DFT results

Compound	Symmetry	Case	Theory	Remark	Result
beta-N4Si3	No. 176	vacancy–hydrogen defect pair (V_Si–H_i), charge -3, Cs symmetry, local vibrational mode: the 2nd highest of 2 found about its light atoms, a bend or wag of H across its bond to N	PBEsol at r²SCAN's lattice	-	harm. freq. 1154 cm⁻¹
fluorinated bixbyite In2O3(111), with 3.4 bridging F per nm²	-	etch step HBr(g) → Br (on 3 In) + H (on 1 O) (HBr splitting its H-Br bond, starting over In and O), 1.78 nm² cell	HSE06-D3(BJ)//r²SCAN+rVV10	not checked against measurements	relative energy of the product (separated reactants = 0) -2.05 eV
vacuum-separated HfO2 (100) slab containing 6 cation planes and constructed from the antipolar orthorhombic structure (space group Pbca)	-	indexed on a 10.0 × 5.2 × 5.0 Å cell, in-plane lattice relaxed, with areas as cut, bare	one-shot HSE06 on r²SCAN+rVV10 orbitals and geometries	this method missed its lab check; the k-mesh can miss a band edge	bulk-referenced ionization potential (average of the two surfaces) 8.83 eV
diffusion of F in bulk bcc Mo	-	-	DFT (PBEsol)	the same calculation in r2SCAN missed its lab check	activation energy of diffusion, Ea, with any defect formation energy included 0.65 eV
amorphous In-Zn oxide (In:Zn = 1:3)	-	metal with a share of the trapped electrons at an O vacancy holding one H (charge -1; with two electrons trapped on metals)	LAK ΔSCF on r²SCAN geometries	not checked against measurements; a learned potential made the glass; without the cell's charged background, about 0.2 eV higher per unit of positive charge; most sites may ionize in a larger cell; some sites include a lasting rearrangement of the glass; most sites are probably less stable than at charge +1	site-averaged Zn 2p CLS in 2-fold oxygen coordination (4 sites, site BE minus mean Zn BE in the defect-free film) 0.32 eV; site-averaged Zn 2p CLS in 3-fold oxygen coordination (6 sites, site BE minus mean Zn BE in the defect-free film) -0.13 eV
NiSi	No. 62	Si_Ni-V_Ni pair	PBEsol + transition-state theory with r²SCAN vibrations	the same calculation in r2SCAN missed its lab check on diffusion in compounds; a lower path may exist	base-10 logarithm of the c-axis defect diffusivity in cm²/s at 300 °C -20.7
a-InGaZnO4	-	Zn atom (bonded to 4 O at 1.88 to 2.04 Å), defect-free, quenched sample 1	r2SCAN meta-GGA	such values missed their lab check; a learned potential made the glass	⁶⁷Zn quadrupolar coupling constant C_Q -19.2 MHz; EFG asymmetry parameter η 0.81
(111) MgO/BeO superlattice in the rock-salt structure	-	3 and 1 cation planes in turn, stress-free, space group C2/m	r²SCAN+rVV10	not checked against measurements; the rock-salt cell is probably only metastable	⟨Mg–X⟩ bond length 2.083 Å; minimum Mg bond distance d_min 1.949 Å; effective coordination number (ECN) of magnesium 5.7; largest magnesium shift from the ideal position 0.33 Å; ⟨Be–X⟩ bond length 1.621 Å; minimum Be bond distance d_min 1.485 Å